Computed values

crystal & symmetry & case & functional & remark & result \\
\hline
2H-WS2 (P63/mmc) with N on 1.56% of the S sites (5.7×10²⁰ cm⁻³) & - & bulk layered crystal, periodic array of neutral dopants, at the undoped r2SCAN+rVV10 lattice, no spin-orbit coupling & r2SCAN on r2SCAN+rVV10 geometries & not checked against measurements & shift of the lowest split CBM level upon doping 0.033 eV; unfolded spectral weight of the lowest component of the split conduction band minimum 74 %; dopant-induced shift of the second-lowest CBM sublevel 0.102 eV; spectral weight of the second-lowest level of the split conduction band edge 20 % \\
gas-phase dissociative electron attachment e⁻ + InMe2F → InMeF + CH3⁻ & - & - & CCSD(T)//ωB97X-D3(BJ) & not checked against measurements & thermochemical onset at 0 K 2.62 eV \\
W(110) (bare) against a-Si$_3$N$_4$ terminated by NH$_2$ at 4.3 per nm² and NH at 4.3 per nm² & - & initial uptake of AlCl3 with no inhibitor, precursor gas at 10 Pa & transition-state theory on r2SCAN+rVV10 (no better than guessing on published processes) & this method missed its lab check on sticking probabilities; first steps on ideal surfaces, not a film's selectivity; one patch of a glass that a learned potential made; the slab has a lower form; this approach missed its lab check on selectivity; uptake on Si3N4 may be too high; uptake on W(110) may be too high & log10 of the relative uptake rate on W(110) versus Si$_3$N$_4$ at 150 °C 0.0; log10 of the relative uptake rate on W(110) versus Si$_3$N$_4$ at 250 °C 0.0; log10 of the relative uptake rate on W(110) versus Si$_3$N$_4$ at 350 °C 0.0 \\
clean Cu(111) & - & reaction [CH3S]* + Ru(EtCp)2 → EtCp* + [CH3S]Ru(EtCp)* (Ru(EtCp)2 = bis(ethylcyclopentadienyl)ruthenium) at a full inhibitor layer of methanethiol (bound by MeSH → CH3S* + ½ H2; 6.1 per nm²), 1.48 nm² of surface per supercell & optB88-vdW//r2SCAN+rVV10 & not checked against measurements; a product has no bond to the surface, and might desorb & final-state energy with products adsorbed, relative to reactants at infinite separation 0.57 eV \\
amorphous SiO2 with one OH group to six Si (modelled as Si36O75H6) & - & reaction Si-O + HCl → Si-Cl + H-O of one molecule with one Si-O bond, at one 1.6 Å bond picked as typical, with the attacked Si bonded to 4 O, and the leaving O to 2 Si at an angle of 150° to the bond & r2SCAN on r2SCAN+rVV10 geometries & not checked against measurements; the glass is a bond-switching model & E(pre-reaction complex) − E(empty glass) − E(free molecule) -0.19 eV \\
gaseous N,N'-diisopropylacetamidine (HiPr-amd) & - & N atom (bonded to H and 2 C), single molecule in vacuum & HSE06 ΔSCF on r2SCAN+rVV10 geometries & - & N 1s XPS binding energy on the vacuum scale with single-line experimental calibration 404.72 eV; XPS chemical shift of N 1s vs. N bonded to 3 H in NH$_3$(g) -0.80 eV \\
AlSb & F-43m & N on Sb's site, neutral, 1e20 defects/cm³ & r2SCAN + T-matrix and Boltzmann transport & this method missed its lab check & lattice thermal conductivity at 300 K with defect scattering from the mass difference only 32.1 W m⁻¹ K⁻¹; κ$_L$ (300 K, defect IFC perturbation only) 30.1 W m⁻¹ K⁻¹ \\
alpha-quartz SiO2 & P3221 & Sb on Si's site, charge 0, spin 1/2, about C1 symmetry, nucleus: Si with 4 O at 1.60 to 1.63 Å, 3.08 Å from the atom with the most spin & DD-PBE0 on HSE06 geometries & - & Voronoi spin population of the atom -0.001 electrons \\
the gas-phase ion-pair formation e⁻ + IrH2 → IrH⁺ + H⁻ + e⁻ & - & - & PBE0-D3(BJ)//ωB97X-D3(BJ) & not checked against measurements & thermochemical onset at 0 K 11.21 eV \\
gas-phase reaction Si(nBu)F3 → SiHF3 + C4H8 & - & C4H8: 1-butene & PBE0-D3(BJ) & not checked against measurements & enthalpy of reaction at 298 K 147.6 kJ mol⁻¹; ΔS$_{rxn}$ at 298 K and 1 bar 162 J/(mol K) \\
cubic Al (aluminium) & Fm$\bar{3}$m, #225 & interstitial N atom & r2SCAN meta-GGA & - & ΔV$_{rel}$, 216-site supercell 12.1 Å³; d$_{min}$(defect–Al) 1.85 Å \\
the reaction SiClCH3* → CH3* + SiCl* on Si-terminated CoSi2(111) & - & - & RPBE//rev-vdW-DF2 & - & energy barrier for the surface reaction from the adsorbed initial state 1.41 eV \\
4H-carborundum & - & pair made of an O atom occupying a C lattice site and a N atom occupying a C lattice site, 4H polytype, charge +1, C1 symmetry, atom: the defect's N, with 3 Si as neighbours & RPBE at r2SCAN's lattice & - & highest single-atom vibrational wavenumber with all other atoms frozen 682 cm-1 \\
hexagonal gallium mononitride & - & interstitial Cr atom & HSE06 hybrid DFT & - & d$_{min}$(Cr–N), q = +3 2.00 Å; d$_{min}$(Cr–N), q = +2 2.02 Å; d$_{min}$(Cr–N), q = +1 2.03 Å; d$_{min}$(Cr–N), q = 0 1.96 Å \\
the first transition state in the aqueous cleavage of the Si-Ge bond of SiH2(OH)-GeH3 (a cluster model of SiGe) by HF & - & 3 further explicit waters, etchant at 1 mol/L, associative path; at this point: Si-F forms and 2 H transfers & ωB97M-V/SMD//B3LYP-D4 & - & bond order (Wiberg) of the Si–Ge linkage to the departing fragment 0.93; central Si atomic charge (IAO) 0.94 e; leaving Ge atom charge (IAO) 0.14 e; Wiberg bond order (WBO) of the forming silicon–fluorine bond 0.31 \\
reaction Fe(PF$_3$)$_3$(g) + e⁻ → Fe(PF$_3$)$_2$⁺(g) + PF$_3$⁻(g) + e⁻ & - & - & r2SCAN-D4//ωB97X-D3(BJ) & not checked against measurements & thermochemical onset at 0 K 8.72 eV \\
amorphous In-Ga-Zn oxide (In:Ga:Zn = 1:2:1) & - & O atom (neighbours Ga at 1.81 Å (which has 4 O), Zn at 1.94 Å (5 O), Zn at 2.10 Å (4 O); 3.42 Å from the defect) at interstitial H (charge -1; as H on metal; nearest metals Zn at 1.8 Å, In at 1.9 Å, Zn at 2.8 Å, Ga at 3.0 Å and Zn at 3.2 Å) & HSE06 on r2SCAN geometries & such values missed their lab check; a learned potential made the glass; usually not the lowest form at this charge; includes a lasting rearrangement of the glass; the sign means little, as η is near 1 & ¹⁷O quadrupole coupling constant (C_Q) 4.07 MHz; EFG asymmetry parameter η 0.93 \\
AlHF$_2$* → AlF$_2$* + H* on Ru(0001) & - & - & optB88-vdW//rev-vdW-DF2 & this method puts whole depositions too far uphill & reaction energy for separately adsorbed reactants and products 0.03 eV \\
tetragonal YC2 & I4/mmm & r2SCAN structure & DFT (PBEsol) & - & ρ₀λ product along a (constant mean free path approximation) 12.0 ×10⁻¹⁶ Ω m²; (ρ₀λ)_c, constant mean free path 8.25 ×10⁻¹⁶ Ω m²; ρλ product (constant mean free path, from the direction-averaged conductivity) 10.4 ×10⁻¹⁶ Ω m² \\
cubic Ta (elemental tantalum) & Im$\bar{3}$m, #229 & Cl trapped at a vacancy, Cl coordinated by 5 Ta, vacancy formation energy included, Cl from HCl releasing H$_2$ & RPBE on rescaled r2SCAN geometries & not checked against measurements & solution energy without ZPE correction 2.81 eV; solution energy E$_{sol}$ with r²SCAN ZPE 2.80 eV \\
free pair of neutral xenon and tungsten atoms & - & most stable electronic state found & scalar-relativistic r2SCAN & - & energy separation of the two lowest-lying electronic configurations found at an internuclear distance of 2 Å 0.55 eV; energy separation of the two lowest-lying electronic configurations found at an internuclear distance of 2.2 Å 0.03 eV; energy separation of the two lowest-lying electronic configurations found at an internuclear distance of 2.4 Å 0.44 eV; energy separation of the two lowest-lying electronic configurations found at an internuclear distance of 2.6 Å 0.67 eV; energy separation of the two lowest-lying electronic configurations found at an internuclear distance of 2.8 Å 0.78 eV; energy separation of the two lowest-lying electronic configurations found at an internuclear distance of 3 Å 0.80 eV \\
single Zn adatom on one-layer WSe$_2$ & - & without surface reaction & HSE06+D3(BJ)//r2SCAN+rVV10 & the same calculation in r2SCAN+rVV10 missed its lab check & adsorption energy relative to the isolated gas-phase atom (positive = exothermic) 0.43 eV \\
gas-phase dissociative electron attachment e⁻ + Zn(NEt2)2 → Zn(NEt2) + NEt2⁻ & - & - & PBE0-D3(BJ)//ωB97X-D3(BJ) & not checked against measurements & thermochemical onset at 0 K 2.42 eV \\
gas-phase dissociation SiMe2 → SiMe + CH3 & - & - & PBE0-D3(BJ)//ωB97X-D3(BJ) & not checked against measurements & bond dissociation energy at 0 K 3.06 eV \\
t-HfO$_2$:Ca (P42/nmc) with 3.12% Ca on the cation sublattice and 1.56% charge-compensating V_O on the O sublattice & - & -3% biaxial strain relative to the polar phase's (001) plane, lowest-energy orientation for this phase, one Hf$_{31}$CaO$_{63}$ SQS cell & DFT-LDA & the same calculation in r2SCAN+rVV10 missed its lab check & ΔE relative to the polar Pca2_1 film 16.5 meV per formula unit \\
beta-trisilicon tetranitride & - & Mn atom occupying a Si lattice site, charge -1, spin 2, about Cs symmetry, nucleus: N with 2 Si at 1.69 to 1.70 Å and 1 Mn at 1.85 Å, 1.85 Å from the atom with the most spin & r2SCAN on HSE06 geometries & - & e²Qq/h (¹⁴N) -2.27 MHz; Voronoi spin population of the atom 0.004 electrons \\
ZnEt2 adsorbed on fluorinated monoclinic ZrO2(-111), with 18.0 F per nm² & - & undissociated, 0.75 molecules/nm² & r2SCAN+rVV10 & the surface is metastable, as it has a lower form; a bond of the surface opens & adsorbate net charge from Bader analysis 0.13 e; vacuum-level change caused by the adsorbate -0.33 eV \\
amorphous multicomponent oxide with In, Ga and Zn cations in a mole ratio of 2:1:2 & - & In atom (bonded to 5 O; 2.99 Å from the defect) at interstitial H (charge -1; as H on metal; nearest metals Ga at 1.7 Å, In at 1.9 Å, In at 3.0 Å, Ga at 3.0 Å and In at 3.2 Å) & HSE06 on r2SCAN geometries & such values missed their lab check, which had only other elements; a learned potential made the glass; usually not the lowest form at this charge & QCC C_Q for In-115 174 MHz \\
hexagonal TaN (tantalum(III) nitride) & P$\bar{6}$m2, #187 & Mo$_{i}$ migration & RPBE on r2SCAN geometries & not checked against measurements; a lower, disordered structure isn't counted; a lower path may be missing & migration energy in the (001) plane 2.26 eV; dissolution energy of Mo at the rate-limiting saddle point (reference: bulk molybdenum) 14.89 eV \\
the (11-22)[1-100] symmetric tilt grain boundary in hcp Re & - & - & r2SCAN + Landauer transport & this method missed its lab check & AR 0.853 fΩ m²; mean electron reflectivity 51.1 %; Landauer conductance per unit area 0.5994 ×10¹⁵ S/m² \\
the gas-phase dissociative ionization e⁻ + MeCH=NH → CH3CNH⁺ + H + 2 e⁻ & - & parent molecule: ethanimine & r2SCAN-D4//ωB97X-D3(BJ) & - & thermochemical onset at 0 K 10.21 eV \\
amorphous multicomponent oxide with In, Ga and Zn cations in a mole ratio of 2:1:3 & - & O atom (of a hydroxyl; neighbours In at 2.12 Å (which has 5 O), Zn at 2.24 Å (5 O), In at 2.28 Å (6 O); H at 1.009 Å; 1.01 Å from the defect) at interstitial H (charge +1; as a hydroxyl; nearest metals Zn at 2.5 Å, In at 2.7 Å, In at 2.7 Å, In at 2.7 Å and Zn at 2.9 Å) & r2SCAN meta-GGA & such values missed their lab check; a learned potential made the glass; includes a lasting rearrangement of the glass; the sign means little, as η is near 1 & ¹⁷O quadrupole coupling constant (C_Q) -4.30 MHz; EFG asymmetry parameter η 0.85 \\